Calculated properties

Formula, Symmetry, System, Functional, Remark, Result
Cu7AuIn4, P2/m, -, DFT-r2SCAN, -, density of states within about 0.4 eV of the Fermi level 0.222 states/eV per atom
PbFCl-type bismuth oxybromide, -, -, PBE+D3(BJ), -, mean electron effective mass 0.40 m_e
cubic perovskite RbZnF3, Pm-3m, +0.5% biaxial strain in the (111) plane, HSE06@PBE, -, calculated band gap 6.03 eV
Zn2CoTi, "P4/mmm, #123", -, DFT-PBE, -, density of states within about 0.2 eV of the Fermi level 0.901 states/eV per atom; mean Fermi velocity 2.982 10⁵ m/s
VLaCsO4, "P4/nmm, #129", -, DFT-r2SCAN, -, net magnetic moment 0.00 μB/atom
RuNiSi2, P4/mmm, -, DFT-PBEsol, -, formation energy -0.53 eV/atom
LiAlCo4Se8, F-43m, -, DFT-PBEsol, doubtful: the gap is so narrow that the bands may be inverted, mean electron effective mass 0.25 m_e
Ti2GeO6, "C2, #5", -, DFT-PBEsol, -, formation energy -2.59 eV/atom